First-principles data

With r2SCAN+rVV10, we obtain for Na2Au2ThTe4 (C2/m) an unsigned quadrupole coupling constant (QCC) of Th of 1025 MHz and a highest ν_NQR(Th) of 283 MHz.
With DFT (r2SCAN), we obtain for ScHfRuRh (F-43m) an avg. Bader vol. (Sc) of 9.8 Å³, an avg. Bader vol. (Hf) of 13.3 Å³, an avg. Bader vol. (Ru) of 22.0 Å³ and an avg. Bader vol. (Rh) of 21.7 Å³.
With DFT (r2SCAN), we obtain for PaTcPO (P4/nmm) an abs. cross section per particle volume (small sphere in water, 400–700 nm) of 20 μm²/μm³ and an abs. cross section per particle volume (small sphere in water, 700–1350 nm) of 4.8 μm²/μm³.
With DFT (r2SCAN), we obtain for Sr2ZnAl3 intermetallic (Pmm2) a Zn 3d orbital occupancy per atom of 10, an occupied Zn 3d band center relative to the Fermi level of -7.28 eV, an Al 3p orbital occupancy per atom of 2.8 and an occupied Al 3p band center relative to the Fermi level of -1.83 eV.
With r2SCAN+rVV10, we obtain for SbP2O6F2 (P-3) an electric field gradient (EFG) V_zz at antimony nuclei of 0.31 ×10²¹ V/m², an EFG asymmetry parameter η at the Sb site of 0.00, an unsigned quadrupole coupling constant (QCC) of Sb of 4.12 MHz, a highest ν_NQR(Sb) of 1.24 MHz, an electric field gradient (EFG) V_zz at phosphorus nuclei of 4.58 ×10²¹ V/m² and an EFG asymmetry parameter η at the P site of 0.00.
With r2SCAN+rVV10, we obtain for Sn3Se4 (C2/m) an elastic stiffness constant C44 of 13.6 GPa, an elastic stiffness constant C55 of 19.3 GPa, an elastic stiffness constant C66 of 14.2 GPa, an elastic stiffness constant C15 of 0.3 GPa, an elastic stiffness constant C25 of -1.1 GPa and an elastic stiffness constant C35 of 9.4 GPa.
With DFT (r2SCAN), we obtain for hafnium titanium indium carbide (HfTiInC) (P-6m2) a Hf 5d orbital occupancy per atom of 3.0, a Ti 3d orbital occupancy per atom of 2.8, an occupied Ti 3d band center relative to the Fermi level of -2.15 eV, an In 5s orbital occupancy per atom of 1.2, an occupied In 5s band center relative to the Fermi level of -5.40 eV and an In 5p orbital occupancy per atom of 2.3.
Calculations on vanadium manganese iron silicide (VMnFe4Si2) (R-3m) with DFT (r2SCAN) yield a color coordinate L* of 80, a CIELAB a* of 1, a b* of -4 and a CIELAB chroma C* of 4.
Calculations on CdInPS (R3m) with r2SCAN+rVV10 yield an in-plane (ab) hole effective mass of 0.36 m_0 and a c-axis hole mass m_h,c of 2.0 m_0.
Calculations on Na8AuHg2 intermetallic (C2/m) with DFT (r2SCAN) yield a cell volume per atom of 28.1 Å3/atom.
With DFT (r2SCAN), we obtain for Sc5O5N (C2/m) an elastic stiffness constant C11 of 326 GPa, an elastic stiffness constant C12 of 95.9 GPa, an elastic stiffness constant C13 of 92.5 GPa, an elastic stiffness constant C22 of 387 GPa, an elastic stiffness constant C23 of 89.4 GPa and an elastic stiffness constant C33 of 353 GPa.
With DFT (r2SCAN), we obtain for barium cobalt phosphide (BaCo2P4) (I4/mmm) a cell volume per atom of 17.2 Å3/atom.
With r2SCAN+U, we obtain for Rb6NiSi2O8 (P-1) a computed E_gap of 2.85 eV.
With DFT (r2SCAN), we obtain for CaCe2S2F4 (I4/mmm) a convex hull distance ΔE_hull of 0.0 meV per atom, a cohesion energy of 5.82 eV/atom and a crystallographic density D_x of 5.05 g/cm3.
With DFT (r2SCAN), we obtain for Lu3Pt intermetallic (Pnma) a total spin moment (SOC included) of 0.24 μB per formula unit.
Calculations on C32H22Cl2N2O4Pd (P-1) with r2SCAN+rVV10 shifted to the HSE06 gap yield a refractive index for 589 nm light polarised at an angle of 52° to the a-axis of 1.71, a refractive index (589 nm, 9° from c) of 1.99 and a refractive index for 589 nm light polarised at an angle of 41° to the a-axis of 2.18.
With r2SCAN+U, we obtain for zinc manganese tin oxide (ZnMnSn2O6) (R3) an elastic stiffness constant C15 of 7.3 GPa.
Calculations on C13H11NO3S (P-1) with r2SCAN+rVV10 yield a C 2p orbital occupancy per atom of 2.8, a band center ε_2p − E_VBM of occupied C states of -4.90 eV, a H 1s orbital occupancy per atom of 0.7, a band center ε_1s − E_VBM of occupied H states of -5.71 eV, an O 2p orbital occupancy per atom of 4.3 and a band center ε_2p − E_VBM of occupied O states of -4.05 eV.
With DFT (r2SCAN), we obtain for Mg3AuZn8 intermetallic (R3m) an orbital-resolved DOS at E_F for Au 5d (eV⁻¹ per Au atom) of 0.067 and an orbital-resolved DOS at E_F for Zn 3d (eV⁻¹ per Zn atom) of 0.007.
Calculations on ordered ZrAs0.75P0.25 (P-3m1) with DFT (r2SCAN) yield an electric field gradient (EFG) V_zz at phosphorus nuclei of 0.77 ×10²¹ V/m² and an EFG asymmetry parameter η at the P site of 0.00.
With DFT (r2SCAN), we obtain for GdIrBN (P4/nmm) a magnetic moment per atom of 0.00 μ_B/atom.
With DFT (r2SCAN), we obtain for Nb (Im-3m) a real part of the dielectric function at 633 nm of -1.7 and an optical dielectric constant (imaginary part, 633 nm) of 18.
With DFT (r2SCAN), we obtain for SrPdIn2Si (I4mm) a Si 3p orbital occupancy per atom of 3.1 and an occupied Si 3p band center relative to the Fermi level of -2.69 eV.
Calculations on erbium silver silicide (ErAgSi) (P-62m) with DFT (r2SCAN) yield an α_s (opaque sample) of 51 %, a daylight transmittance of a 10 nm film of 25 %, a hyperbolic window width of 0.00 eV and an interband ε_2 averaged over 800–2500 nm of 20.
Calculations on barium lanthanum selenide (BaLa3Se4) (Cmmm) with r2SCAN+rVV10 yield a Fermi-level density of states of 0.48 per eV per atom.
With r2SCAN shifted to the HSE06 gap, we obtain for KLaSi(CN2)4 (P21212) a refractive index for 589 nm light polarised parallel to the a-axis of 1.72, a refractive index at 589 nm for light polarized along b of 2.04 and a n_c(589 nm) of 1.62.
With r2SCAN+rVV10, we obtain for C21H12OS2 (P2/c) a m_h* at 16° from [10−1] of 2.9 m_0, a m_h* at 30° from [101] of 5.4 m_0 and a m_h* (∥ b) of 12 m_0.
With DFT (r2SCAN), we obtain for Ca2Mg5Au3 intermetallic (Cmc21) an elastic stiffness constant C44 of 18.7 GPa, an elastic stiffness constant C55 of 31.1 GPa and an elastic stiffness constant C66 of 29.4 GPa.
With DFT (r2SCAN), we obtain for BiGaRuO6 (P42nm) a convex hull distance ΔE_hull of 42 meV per atom, a cohesion energy of 4.50 eV/atom, a crystallographic density D_x of 7.61 g/cm3 and an energy of formation including the spin-orbit interaction of -1.282 eV/atom.
With DFT (r2SCAN), we obtain for MnPd6Cu2 intermetallic (C2/m) a magnetic moment per atom of 0.58 μ_B/atom.
Calculations on C23H19N3S2 (C2) with r2SCAN+rVV10 yield a c-axis hole mass m_h,c of 10 m_0 and a hole effective mass along a* of 21 m_0.
With DFT (r2SCAN), we obtain for La2MgPd4Ga3 intermetallic (P-4m2) a color coordinate L* of 78, a CIELAB a* of 0.00, a b* of 9 and a CIELAB chroma C* of 9.